First-principles data

Crystal & Space group & Case & experimental value & Theory & Remark & Result \\
\hline
Pd6MnNiS8 & P2/m & - & - & BEEF-vdW & - & calculated band gap 0.00 eV \\
TiNb3 & Fm-3m & Zr substituting for Ti, 1 in 8 & - & r2SCAN & - & length of lattice vector a 6.592 angstrom; ⟨dNN⟩ (dopant site, 8-fold coordination) 2.895 angstrom; relative change in volume per atom 0.925 % \\
RhPtAl2 & Cmmm & V_Al^0 defect, 32-atom cell, chemical potentials of the pure elements & - & SCAN+rVV10 & doubtful: it includes the strain energy of another functional's geometry & E_f 2.46 eV \\
Ta2WMoP4 & P-6m2 & Nb_Ta defect, substituted fraction x = 1/8 & - & HSE06 & - & mean density of states in a window of roughly ±0.4 eV centred on EF 0.354 states/eV per atom \\
Cu2SiSe4(101) & I-42m & 9.5 Å thick film & - & HSE06 & - & calculated band gap 0.00 eV \\
In4GaAl2As7 & Cm & V_As^0 defect (site 4 of 7), 42-atom cell, chemical potentials of the pure elements & - & MACE-MPA-0 (machine-learned potential) & - & E_f 1.96 eV \\
Hf4Co7Ge6 & Im-3m & Ni_Co defect (6-fold site), substituted fraction x = 1/14 & - & HSE06 & - & substitution energy -0.38 eV \\
KIrSe2 & R-3m & (11-20) surface, 7.7 Å film & - & N12-SX & - & E_vac − E_CBM 2.63 eV \\
CdO & I4/mcm & - & CdO (Fm-3m): optical gap = 2.1 eV (mostly optical gaps, may exceed electronic gap) & HSE06 & - & calculated band gap 1.02 eV \\
LiAgC2 & P-6m2 & - & - & PBEsol & - & V/N 16.1 Å3/atom \\
Sn3GeO8 & Pmmm & neutral Sn vacancy (site 1 of 3), 24-atom cell & - & HSE06 & - & calculated widest gap in the density of states around EF 0.594 eV; calculated gap between the highest occupied and lowest unoccupied levels 0.000 eV; net spin magnetic moment per cell 4 Bohr magnetons; largest on-site spin moment 0.608 Bohr magnetons \\
Mg2Mo3O8 & P63mc & Cd_Mg defect (6-fold site), substituted fraction x = 1/4 & - & RS-DDH & doubtful: a label or description may not fit the structure that was computed & calculated widest gap in the density of states around EF 1.791 eV; calculated gap between the highest occupied and lowest unoccupied levels 1.791 eV \\
Tl2Cu2SnSe4 & Fmm2 & V_Se^0 defect (site 1 of 2), 36-atom cell, chemical potentials of the pure elements & - & HSE06 & doubtful: it includes the strain energy of another functional's geometry & E_f 1.00 eV \\
ScGa3Al3N7 & Cm & Cd_Al defect (site 2 of 3), substituted fraction x = 1/9 & - & r2SCAN & - & substitution energy 5.79 eV \\
BaSc2S3 & P-3m1 & (11-20) surface, 3.8 Å film & - & optB88-vdW & - & surface energy 0.78 J m⁻² \\
V5Ru2(100) & C2/m & 13.9 Å thick film & - & r2SCAN+SOC & - & mean density of states in a window of roughly ±0.2 eV centred on EF 0.871 states/eV per atom \\